Simulation summary

Pd2Si (P63/mmc), at 5 GPa / r2SCAN / theoretical band gap E$_{g}$: 0.00 eV; vs lab value: Pd2Si (P-62m) at ambient pressure: band gap = 0 eV (a metal, no gap)
trigonal MoSn$_{2}$S$_{6}$ (P-31m, no. 162) / vdW-DF2 / theoretical band gap E$_{g}$: 0.00 eV
tetragonal NaNbWO$_{6}$ (P-42$_{1}$m, no. 113) / GW (G0W0 from r2SCAN) / theoretical band gap E$_{g}$: 3.93 eV
Nb2W4Mo3 (P-3m1) / AM05 / theoretical band gap E$_{g}$: 0.00 eV
tetragonal CaHF (P4/nmm, no. 129) / WC / theoretical band gap E$_{g}$: 2.46 eV
hexagonal V$_{2}$SiP$_{2}$S$_{2}$ (P-6m2, no. 187) / HSE06 / theoretical band gap E$_{g}$: 0.00 eV
rhombohedral BaCoSe$_{2}$O$_{8}$ (R-3, no. 148), up-up-down spin configuration / HSE06 / theoretical band gap E$_{g}$: 3.92 eV
triclinic Ta$_{6}$S (P-1, no. 2) / HSE06 / theoretical band gap E$_{g}$: 0.00 eV
1T-TaSe$_{2}$ / rev-vdW-DF2 / theoretical band gap E$_{g}$: 0.00 eV; vs lab value: TaSe2 (phase not stated): band gap = 0 eV (a metal, no gap)
tetragonal Sr$_{3}$TiPbO$_{7}$ (I4mm, no. 107) / HSEsol / theoretical band gap E$_{g}$: 2.56 eV
monoclinic SnGeSSe (Pm, no. 6), under +2.25% shear between [100] and [001] / evGW@r2SCAN / theoretical band gap E$_{g}$: 0.62 eV
orthorhombic Y$_{4}$GeBiSe$_{2}$ (Imma, no. 74), ordered Imma structure with 62% unlike-atom pairs / PBEsol / theoretical band gap E$_{g}$: 0.00 eV
tetra-auricupride (AuCu), biaxially strained by -4.5% in the (100) plane / rev-vdW-DF2 / theoretical band gap E$_{g}$: 0.00 eV
trigonal InAlWSe$_{6}$ (P-31c, no. 163) / r2SCAN+rVV10 / theoretical band gap E$_{g}$: 0.00 eV
monoclinic Co$_{4}$Pt$_{3}$Mn$_{2}$ (C2/m, no. 12) / PBEsol / theoretical band gap E$_{g}$: 0.00 eV
tetragonal Pt$_{3}$Al (I4/mcm, no. 140) / AM05 / theoretical band gap E$_{g}$: 0.00 eV
cubic LaAlO$_{3}$ (Pm-3m, no. 221), constrained to the LaGaO$_{3}$ lattice / HSE06 / theoretical band gap E$_{g}$: 4.71 eV; vs lab value: unstrained LaAlO3 (perovskite, R-3c): band gap = 5.6 eV
AuCoO2 (P63/mmc) / BLYP / theoretical band gap E$_{g}$: 0.21 eV
orthorhombic ordered HfBr$_{2.5}$Cl$_{0.5}$ (Amm2, no. 38) / PBEsol+SOC / theoretical band gap E$_{g}$: 0.00 eV
trigonal ordered Zr$_{0.2}$Ti$_{0.8}$Se$_{2}$ (P-3m1, no. 164), constrained to the ZrTi$_{4}$S$_{10}$ lattice / HSE06+D3(BJ) / theoretical band gap E$_{g}$: 0.00 eV
trigonal NaLiZnTe$_{2}$ (P3m1, no. 156), +3% equibiaxial strain in (0001), other strain components zero / HSE06 / theoretical band gap E$_{g}$: 1.56 eV
cubic Zr$_{4}$Rh$_{4}$SbAs$_{3}$ (P-43m, no. 215) / PBEsol0 / theoretical band gap E$_{g}$: 2.25 eV
hexagonal CoIn$_{8}$ (P-62m, no. 189) / r2SCAN / theoretical band gap E$_{g}$: 0.00 eV
KAuS2O8 (P-1) / PBE0 / theoretical band gap E$_{g}$: 4.24 eV